- amorphous InGaZnO4 (cooled at 3 K/ps), O atom (of those within 4 Å) whose 1s level changes most at an O vacancy (charge +2): r2SCAN ΔSCF (remark: not checked against measurements; a learned potential made the glass; without the cell's charged background, about 0.2 eV higher per unit of positive charge; some sites aren't minima in HSE06; some sites include a lasting rearrangement of the glass) mean O 1s core-level binding-energy shift over 28 sites (relative to the O mean in the defect-free film) 0.36 eV, lowest O 1s core-level shift among 28 sites, relative to the mean O 1s binding energy of the defect-free film -0.37 eV, O 1s binding energy minus its mean over O atoms in the defect-free film, highest of 28 sites 1.10 eV, O 1s core-level binding energy shift relative to the O average in the defect-free film, averaged over the 3 sites bonded to 2 In and 2 Ga 0.46 eV, O 1s ⟨ΔE$_{b}$⟩ over the 3 sites with bonds to 2 In, 1 Ga and 1 Zn (zero at the mean O binding energy of the film without defects) 0.29 eV, O 1s ⟨ΔE$_{b}$⟩ over the 3 sites with bonds to 1 In, 2 Ga and 1 Zn (zero at the mean O binding energy of the film without defects) 0.74 eV
- F-terminated Si(100)-(2×1) (one F per dimer atom), etch step (*Si)2(*SiF)SiF + HF(g) → (*Si)(*SiF)SiF2 + *SiH (HF breaking the Si-Si back bond; doped with As; As in place of a subsurface Si, two bonds from the site), lateral cell size: 1.18 nm²: r2SCAN+rVV10 (remark: a state is metallic, and so sensitive to the k-mesh; for very heavy doping, and the dopant's effect is uncertain by about 0.1 eV) d(Si–F) of the new bond in the product 1.59 Å, d(Si–H) of the new bond in the product 1.49 Å
- monoclinic (P21/c) ZrO2 with Tb on 6.25% of the cation sites and compensating vacancies on 1.56% of the O sites, stress-free, one quasi-random Zr30Tb2O63 cell: r2SCAN+rVV10 density 5.924 g/cm³, effective polar-mode frequency 344 cm^-1
- amorphous form of Ga$_{2}$O$_{3}$, O atom (bonded to 3 Ga; 1.85 Å from the defect) at an O vacancy (charge +2; the missing O was bonded to 3 Ga; nearest metals Ga at 1.8 Å, Ga at 2.2 Å, Ga at 2.4 Å, Ga at 2.4 Å and Ga at 3.2 Å): r²SCAN (remark: such values missed their lab check; a learned potential made the glass; includes a lasting rearrangement of the glass) oxygen-17 quadrupolar coupling C_Q 6.34 MHz, asymmetry parameter η of the electric field gradient tensor 0.35
- α-quartz SiO$_{2}$(0001) surface at a geminal hydroxyl coverage of 9.7 nm⁻², surface O atom (bonded to Si, and to W of the adsorbate; accepting an H bond from O; 0.3 Å above the adsorbate-free surface's top heavy atom) beside reacted W(NtBu)2(NMe2)2 (turned into C12H31N4W (with H from the slab, on O)), coverage 0.70 × 10¹⁴ cm⁻²: r2SCAN on r2SCAN+rVV10 geometries (remark: other products may be lower) Bader effective charge of oxygen in the ground state -1.50 e, Bader charge on O in the core-hole state, including the charge of the hole -0.87 e
- ZnCl$_{2}$* dissociation to ZnCl* + Cl* at the (111) surface of nickel: rev-vdW-DF2 (remark: this method missed its lab check) E$_{TS}$ − E$_{IS}$, with the adsorbed reactant as initial state 0.05 eV, apparent activation energy relative to the gas-phase reactant -1.64 eV
- beta-Si3N4 (P63/m), B on Si's site next to interstitial H, charge -1, spin 1/2, about C1 symmetry, nucleus: Si with 4 N at 1.73 to 1.76 Å, 2.63 Å from the atom with the most spin: PBEsol on HSE06 geometries (remark: this charge is never the stable one; the isotropic part lacks core polarization) ²⁹Si isotropic hyperfine coupling constant -2.62 MHz, anisotropic HF interaction constant b for ²⁹Si (defined by A∥ = a + 2b) -0.42 MHz
- wurtzite AlN, aluminum-site manganese, q = +2, S = 2/2, without phonon–carrier scattering, n$_{def}$ = 1×10²⁰ cm⁻³: PBEsol (partly with r2SCAN force constants) + T-matrix and Boltzmann transport (remark: the same calculation in r2SCAN missed its lab check on dopants that give free carriers; the defect's scattering is probably a little low; leaves out scattering by the defect's spin or reorientation) lattice thermal conductivity perpendicular to the c axis at 300 K 177 W/(m K), κ$_{ph}$(300 K) along c 162 W/(m K)
- anatase TiO$_{2}$ (I4$_{1}$/amd), manganese at an interstitial site: HSE06 (remark: this charge state isn't settled) Mn–O nearest-neighbour bond length for charge +7 1.66 Å, Mn–O nearest-neighbour bond length for charge +4 1.77 Å, Mn–O nearest-neighbour bond length for charge +3 1.84 Å, Mn–O nearest-neighbour bond length for charge +1 1.99 Å
- a-In–Ga–Zn–O with cation ratio In:Ga:Zn = 1:3:6, O atom (bonded to 1 In and 2 Zn; 3.30 Å from the defect) at an O vacancy (charge 0; the missing O was bonded to 1 In, 2 Ga and 1 Zn; nearest metals Ga at 1.6 Å, Ga at 1.7 Å, Zn at 1.8 Å, In at 2.8 Å and Ga at 3.2 Å): r²SCAN (remark: not checked against measurements; a learned potential made the glass; with the core hole its sign may differ) initial-state O 1s binding energy relative to the average for oxygen in the defect-free film -0.39 eV, initial-state O 1s core-level shift (CLS) from the same atom's binding energy in the pristine structure 0.05 eV
- Ge–Si bond oxidation in Ge(SiH$_{3}$)(OH)$_{2}$-SiH$_{3}$ (SiGe cluster model) by aqueous HOCl, 3 additional explicit water molecules, 1 M etchant, stepwise oxidation: LC-ωPBE-D3(BJ)/SMD//B3LYP-D4 (remark: this method missed its lab check) ΔG$_{RC}$ relative to isolated reactants (T = 25 °C) 13.3 kJ/mol, free energy of activation from the separated reactants to the first transition state at 25 °C (Si–O bond formation with 2 hydrogen transfers) 60.9 kJ/mol, free energy ΔG of the first reaction intermediate (scissile bond intact) relative to the separate reactants at 25 °C 55.0 kJ/mol, Gibbs energy of the second intermediate relative to the separated reactants (with the bond whole, 25 °C) 46.5 kJ/mol, Gibbs energy of the third transition state relative to the separated reactants (Ge-O forms, Ge-Si breaks and O-Cl breaks, 25 °C) 82.7 kJ/mol, relative free energy of the product complex (PC) at 25 °C, with the sum of the isolated reactants set to zero -373.9 kJ/mol
- V_O near the a-HfO$_{2}$/a-Al$_{2}$O$_{3}$ interface, 0.1 Å into the amorphous Al2O3 from interface 1, total charge +2, reaction: H in the O vacancy + H on a nearby anion → the vacancy + H2: r²SCAN (remark: one path at one site in one model; more than one step, with one saddle converged; only H's modes are counted, with one too many at the saddle; not checked against measurements) zero-point energy correction to the forward activation energy, with hydrogen -0.040 eV, ZPE(TS) − ZPE(initial state), D isotope -0.028 eV, ZPVE correction to the reverse reaction barrier with H 0.056 eV, ΔZPE of the reverse barrier with deuterium 0.040 eV, ΔE$_{ZPE}$ (reaction, H) -0.097 eV, ZPE correction to the reaction energy (D) -0.068 eV
- hydroxylated m-ZrO$_{2}$($\bar{1}$11) with 4.5 bridging OH/nm², reaction O-H* + Ru(tmm)(CO)3 → O-Ru(CO)3(tmm·H)* (Ru(tmm)(CO)3 = tricarbonyl(trimethylenemethane)ruthenium) at a full inhibitor layer of aniline (bound by aniline + OH* → C6H6N* + H2O; 2.3 per nm²), less one molecule per cell,, 1.33 nm² surface unit cell, gas-phase pressure of 10 Pa: transition-state theory on ωB97M-V//r2SCAN+rVV10 (remark: not checked against measurements; other bonds change too; the product can fall back, so it assumes a further step that takes 1 s; with estimated vibrations) log10 of the net turnover frequency in s⁻¹ at 150 °C, neglecting competing reactions -11.8, log10 of the net turnover frequency in s⁻¹ at 250 °C, neglecting competing reactions -12.0, log10 of the net turnover frequency in s⁻¹ at 350 °C, neglecting competing reactions -12.3
- threefold-coordinated Si atom with one dangling bond and three N neighbours, near the interface between Si$_{3}$N$_{4}$ and the polar faces of GaN, 1.0 Å into the amorphous Si3N4 from interface 2, the N face, (000-1), of GaN against Si3N4, total charge 0, reaction: Si• + H2 → Si-H + H: r2SCAN + harmonic transition-state theory (remark: one path at one site in one model; only H's modes are counted; no tunnelling; not checked against measurements) forward H/D kinetic isotope effect at 125 °C 4.9, forward H/D kinetic isotope effect at 400 °C 2.9
- Al$_{2}$O$_{3}$ (R$\bar{3}$c), corundum-type, hydrostatic tensile loading: r²SCAN (remark: not checked against measurements; in r2SCAN an instability sets in before the peak) theoretical strength in hydrostatic tension at the first true-stress peak 42.9 GPa, average linear strain (engineering) at peak stress 12 %, ratio of theoretical strength to triaxial modulus 3B 0.055
- the aqueous equilibrium [Ga(H2O)6]³⁺ + C6H4NO2⁻ ⇌ [Ga(C6H4NO2)(H2O)4]²⁺ + 2 H2O, ligand, in any protonation state: picolinate: ωB97M-V/SMD//B3LYP-D4 with 12 explicit outer waters plus a DLPNO-CCSD(T) correction found without them (remark: the same calculation in ωB97M-V/SMD missed its lab check; the method's mean absolute error on like measurements is 2.3 log units) log₁₀ K$_{bind}$ (25 °C) 8.5